{"formula": "YNbGa", "sg": "P4/nmm", "xc": "r2SCAN meta-GGA", "reflectance at a wavelength of 450 nm [%]": 50, "reflectance at a wavelength of 550 nm [%]": 51, "reflectance at a wavelength of 633 nm [%]": 53, "reflectance at a wavelength of 650 nm [%]": 54}
{"formula": "triclinic Mn₂V₃W(PO₄)₆", "sg": "#1", "xc": "r2SCAN+U", "electron effective mass at 7° from [101̄] [m0]": 38}
{"formula": "Ti6N5", "sg": "C2/m", "xc": "r2SCAN meta-GGA", "worst-axis resistivity scaling figure of merit ρ_0 × λ [×10⁻¹⁶ Ω m²]": 17.3}
{"formula": "trigonal CsNaCeF₆", "sg": "#163", "xc": "r2SCAN meta-GGA", "average Bader charge of Cs [e]": 0.95, "average Bader charge of Na [e]": 0.91, "average Bader charge of Ce [e]": 2.61, "average Bader charge of F [e]": -0.75}
{"formula": "Ba3PuRe2N8", "sg": "P-3m1", "xc": "r2SCAN meta-GGA", "m_h* (ab plane) [m0]": 3.7, "effective hole mass along the crystallographic c axis [m0]": 4.5}
{"formula": "cubic Ra₂GdPaO₆", "sg": "#225", "xc": "r2SCAN meta-GGA", "zz component of the Ra electric-field-gradient tensor in its principal axis system [×10²¹ V/m²]": 0.00, "zz component of the Gd electric-field-gradient tensor in its principal axis system [×10²¹ V/m²]": 0.00, "zz component of the Pa electric-field-gradient tensor in its principal axis system [×10²¹ V/m²]": 0.00, "zz component of the O electric-field-gradient tensor in its principal axis system [×10²¹ V/m²]": -2.33, "EFG asymmetry (O)": 0.00, "unsigned quadrupole coupling constant (QCC) of O [MHz]": 1.44}
{"formula": "HfNb2Mn", "sg": "Immm", "xc": "r2SCAN meta-GGA", "total DOS at the Fermi energy calculated with SOC [per eV per atom]": 0.70, "atomisation energy per atom including spin-orbit effects [eV/atom]": 5.45}
{"formula": "monoclinic Ba₈Ni₂Au", "sg": "#12", "xc": "r2SCAN meta-GGA", "elastic stiffness constant C46 [GPa]": 0.9}
{"formula": "D03-ordered Fe₃Al", "xc": "r2SCAN meta-GGA", "real relative permittivity (n² − k²) at 633 nm": -2.9, "imaginary permittivity ε″ at 633 nm": 20}
{"formula": "MgZrAs2", "sg": "R-3m", "xc": "r2SCAN meta-GGA", "avg. Bader vol. (Mg) [Å3]": 6.2, "avg. Bader vol. (Zr) [Å3]": 14.2, "avg. Bader vol. (As) [Å3]": 31.5}
{"formula": "MgNb2Ir3Sb3", "sg": "Cc", "xc": "r2SCAN meta-GGA", "atomic volume [Å^3/atom]": 20}
{"formula": "orthorhombic Sc₅Pt₂Au₂", "sg": "#64", "xc": "r2SCAN meta-GGA", "net spin moment μ_S from a spin-orbit calculation [μB per formula unit]": 0.36}
{"formula": "tetragonal MgAg₅Zn₂", "sg": "#139", "xc": "r2SCAN meta-GGA", "remark": "elastically unstable", "crystallographic density D_x [g cm⁻³]": 8.71}
{"formula": "tetragonal Sr₂NiPt₃Si₄", "sg": "#115", "xc": "r2SCAN meta-GGA", "avg. Bader vol. (Sr) [Å3]": 16.6, "avg. Bader vol. (Ni) [Å3]": 15.1, "avg. Bader vol. (Pt) [Å3]": 25.1, "avg. Bader vol. (Si) [Å3]": 13.9}
{"formula": "Al2(SeO3)3·6H2O", "sg": "P-62c", "xc": "r2SCAN+rVV10", "d_NN(H–O) [angstrom]": 0.99, "d_NN(Se–O) [angstrom]": 1.67, "d_NN(Al–O) [angstrom]": 1.89}
{"formula": "LaRhPdSn2", "sg": "P4/nmm", "xc": "r2SCAN meta-GGA", "formation enthalpy [eV/atom]": -0.8}